Computed values

With r²SCAN, we obtain for BaSn3O4 (P-62c) a formation energy of -1.86 eV/atom. With r²SCAN, we obtain for Sn4ZrO10 (P-1, #2) a formation energy of -2.22 eV/atom.